- Sr-Li-Au-Sn compound Sr3LiAu2Sn3 in R32, no. 155: DFT-HSE06 cell volume per atom 27.3 Å³ per atom
- RhAg8 in I4/mmm: DFT-r2SCAN cell volume per atom 16.8 Å³ per atom
- AlRh7Ni6Ag2 in I-42m: MACE-MPA-0 (machine-learned potential) cell volume per atom 13.4 Å³ per atom
- Ba-Mg-In compound BaMgIn3 in I-4m2, no. 119: DFT-PBEsol cell volume per atom 28.3 Å³ per atom
- Zr4C2AsSe in P-6m2, no. 187: DFT-PBEsol cell volume per atom 16.0 Å³ per atom
- Sc-Ru-Pt compound Sc3Ru2Pt in P4/mmm, no. 123: DFT-r2SCAN cell volume per atom 16.7 Å³ per atom
- BeMgGe2N4 in Ama2: DFT-HSE06 cell volume per atom 10.4 Å³ per atom
- CuRhAl3 in P3m1: DFT-PBEsol cell volume per atom 15.0 Å³ per atom
- Pt-Al compound Pt2Al3 in P-3m1, no. 164: DFT-r2SCAN cell volume per atom 15.9 Å³ per atom
- YSc5SiSe3S2 in Cm, no. 8: PET-MAD-S 1.6 (machine-learned potential) cell volume per atom 20.2 Å³ per atom
- Ti2Fe2CoIrIn2 in P-4m2, no. 115: DFT-r2SCAN cell volume per atom 14.2 Å³ per atom
- Cd10S2Te3Se5 in Pm: Stillinger-Weber (force field) cell volume per atom 28.9 Å³ per atom